compound & symmetry & case & theory & remark & result \\
\hline
gas-phase proton-transfer reaction BBr$_2$OCH$_3$ + CH$_3$OH → BBr(OCH$_3$)$_2$ + HBr & - & - & ωB97X-D3(BJ) & - & r(B–Br) of the reacting bond in the first reactant 1.91 Å; B-Br Mayer BO (reacting bond, reactant 1) 1.29; net charge on the B atom in reactant 1 by Hirshfeld partitioning 0.17 e; reacting H-O bond distance in reactant 2 0.96 Å; H–O Mayer bond order in the second reactant (reacting bond) 0.98 \\
SrTiO$_3$ (perovskite, 8 f.u. cell, 4 Ca in place of Sr) & - & single quasi-random structure, (111) layer under +2% equibiaxial strain, sp. gr. P1 & DD-PBE0 on r2SCAN+rVV10 geometries & not checked against measurements & calculated band gap 3.69 eV \\
non-crystalline Ga-Zn oxide of metal composition Ga:Zn = 1:5 & - & O atom (bonded to 1 Ga and 3 Zn; 3.35 Å from the defect) at interstitial H (charge -1; as a hydroxyl; nearest metals Zn at 2.4 Å, Zn at 2.6 Å, Zn at 2.7 Å, Zn at 2.7 Å and Zn at 2.7 Å) & r2SCAN meta-GGA & not checked against measurements; a learned potential made the glass; metals trap two of the electrons, and in HSE06 such forms are almost never as stable as charge +1; includes a lasting rearrangement of the glass; without the cell's charged background, about 0.2 eV higher per unit of positive charge; with the core hole its sign may differ & initial-state chemical shift of the O 1s binding energy from its mean in the defect-free film 0.20 eV; O 1s binding energy shift without final-state effects, relative to the same atom in the absence of the defect -0.09 eV \\
hydroxylated monoclinic HfO2(-111), with 2.3 terminal OH and 2.3 bridging OH per nm² & - & band of the Al-O stretch of O bonded to Al and two Hf (mixed with the skeletal bend at Hf bonded to six O; one mode per cell) at the reacting site after the step O-H* + AlEt3 → O-AlEt2* + C2H6, 1.3 nm² cell & r2SCAN+rVV10 & the product may have lower forms & mean bond distance of the stretching bonds 1.780 Å; interatomic force constant along the bond axis, from the Cartesian Hessian 12.7 eV/Å²; band composition (share of the assigned motion) 53 % \\
Ge (Fd-3m) with Cd on 1.56% of the Ge sites (6.8×10²⁰ cm⁻³) & - & periodic array of neutral dopants, at the undoped r2SCAN lattice, no spin-orbit coupling, conduction band edge taken at L & r2SCAN meta-GGA & not checked against measurements & change in VBM energy due to doping, with the host atom cores as reference 0.275 eV; spectral weight P$_{Km}$(k) of the valence band edge state 80 %; cadmium character of the valence band edge 6.2 %; ΔE$_C$ on doping (host-core aligned) 0.073 eV; unfolded spectral weight of the conduction band minimum 93 %; proportion of the CBM wavefunction residing on Cd 0.4 % \\
shorted capacitor of tetragonal (P4mm) PbTiO$_3$ (001) on SrO-ended SrRuO$_3$(001) and under Pt(001) & - & 17 cation planes thick, ending in TiO2, cubic perovskite SrRuO3 and fcc Pt strained to fit the film, abrupt single-domain model, polarized away from the top interface, reached by spontaneous reversal from the opposite polarity, at the interface that the polarization points toward & r2SCAN+rVV10 & not checked against measurements; the film reconstructed here & area-normalised count of contacts from film titanium to electrode oxygen 6.6 per nm²; closest Ti(film)···O(electrode) contact 1.80 Å; mean contact distance between the film's titanium and the electrode's oxygen atoms 1.80 Å; area-normalised count of contacts from film oxygen to electrode strontium 26.6 per nm²; closest O(film)···Sr(electrode) contact 3.00 Å; mean contact distance between the film's oxygen and the electrode's strontium atoms 3.00 Å \\
outward diffusion of O at the Si-terminated C49-TiSi2(021) surface & - & axes a < c < b, the most weakly bound atom of an adsorbed layer of 4.9 O atoms/nm² (4 per cell), with the others left on the surface, from its most stable site up to 2.37 Å deep to that on the surface & RPBE + harmonic transition-state theory on rescaled rev-vdW-DF2 geometries and vibrations & not checked against measurements; the real surface would probably be partly covered by its own adatoms & log₁₀ rate constant (s⁻¹) at 200 °C 11.1; log₁₀ rate constant (s⁻¹) at 300 °C 11.4; log₁₀ rate constant (s⁻¹) at 400 °C 11.7 \\
Si substituting for Al at the coincidence interface of Al-terminated θ-CuAl2(001) with Ti(0001) & - & one solute atom per 1.08 nm², matched at 3:15 surface cells, rotated by 15°, Ti strained by 0.1% and -3.6% & DFT (PBEsol) & the same calculation in r2SCAN missed its lab check; an idealized interface, with no sites tried inside the Ti; the partner has distorted; may depend strongly on the coverage; the interface was relaxed in a higher electronic state; the fracture surfaces are metastable; the conductor would break within itself first & Rice-Wang change in work of separation per solute atom, solute on the CuAl$_2$ fracture surface (negative if embrittling) 0.50 eV \\
CH$_3$CH$_2$OH* dissociation to CH$_3$CHOH* and H* on the Rh(111) surface at a Cp precoverage of 1.9 nm⁻² & - & surface cell area 1.57 nm² & r2SCAN+rVV10//rev-vdW-DF2 & not checked against measurements; the slab's lower magnetic state isn't used & ΔE$_{rxn}$ (species adsorbed separately) -0.21 eV \\
zinc-blende SiGe & F-43m & interstitial Co, an ordered alloy, charge 0, spin 3/2, about Td symmetry, nucleus: Ge with 4 Si at 2.40 to 2.43 Å and 1 Co at 2.80 Å, 2.8 Å from the atom with the most spin, mean of 6 alike & HSE06 hybrid DFT & the isotropic part lacks core polarization & isotropic ⁷³Ge hyperfine constant -6.56 MHz; anisotropic ⁷³Ge hyperfine coupling constant b (A∥ = a + 2b) 0.10 MHz \\
bulk CaF2 & Fm-3m & etch reaction CaF2(s) + TMEDA(g) → CaF2(TMEDA)(g) (TMEDA = tetramethylethylenediamine) & ωB97M-V//r2SCAN+rVV10 & only r2SCAN+rVV10 has a lab check's verdict & net reaction energy per atom removed 2.84 eV \\
cubic Y2O3 & Ia-3 & interstitial As, in the lowest form on its migration path & r2SCAN meta-GGA & not checked against measurements & V$_{rel}$ (q = +3, E$_F$ = VBM) 12.3 Å³; ΔV$_{rel}$ (q = +3, E$_F$ = E$_C$) 25.4 Å³ \\
fluorinated bixbyite In2O3(111), with 3.4 bridging F per nm² & - & surface In atom (bonded to 5 O, and to O of the adsorbate; 1.6 Å below the adsorbate-free surface's top heavy atom) beside reacted acetylacetone (enol) (split into C5H7O2 (on In) and H (on O)), coverage 0.56 per nm² & HSE06 ΔSCF on r2SCAN+rVV10 geometries & its lab check passed, but had no case like this; other products may be lower & E$_B$(In 3d5/2) − E$_B$(substrate In 3d5/2) 0.20 eV \\
monoclinic O$_2$Zr & - & (Nb$_{Zr}$–Ga$_{Zr}$) defect complex, charge -1, spin 1/2, about C1 symmetry, nucleus: O with 1 Nb at 2.13 Å and 3 Zr at 2.16 to 2.28 Å, 2.13 Å from the atom with the most spin & HSE06 hybrid DFT & - & principal component of A(¹⁷O) with the smallest absolute value 2.93 MHz; ¹⁷O A-tensor eigenvalue of intermediate magnitude 4.33 MHz; largest-magnitude principal value of the ¹⁷O hyperfine tensor -4.46 MHz; A$_{iso}$^core(¹⁷O) 0.58 MHz \\
LiNbO3-type LiO$_3$Ta & - & Br$_{O}$ & r2SCAN meta-GGA & - & shortest Br–Li bond length, q = 0 2.27 Å; off-center displacement of Br (charge state 0) 0.37 Å \\
HfSSe/HfSe$_2$ heterobilayer (HfSSe on top, ordered S-Hf-Se from the bottom) under interlayer sliding from AbC AbC to AbC BcA stacking & - & stacking order: bottom → top, anions: uppercase, in-plane lattices: strained to match & DFT-LDA & not checked against measurements; rough, as the gap is nearly or fully closed; the LDA lacks long-range dispersion & binding energy between the layers in AbC AbC stacking 12.84 meV/Å^2 \\